Simulation summary

We ran r2SCAN on zinc-blende cadmium selenide (F-43m) (under uniaxial strain of -1.5% in the [110] direction) (remark: without LO-TO splitting) and found that its maximum zone-center phonon frequency (no LO-TO splitting) is 166 cm⁻¹. Measurements on unstrained CdSe (zincblende, F-43m) find a zone-centre TO phonon of 169 cm⁻¹ (300 K). We ran PBEsol on orthorhombic B<sub>2</sub>Cr<sub>2</sub>In (Cmmm) (under uniaxial strain of +1.5% in the [010] direction) (remark: without LO-TO splitting) and found that its maximum zone-center phonon frequency (no LO-TO splitting) is 910 cm⁻¹.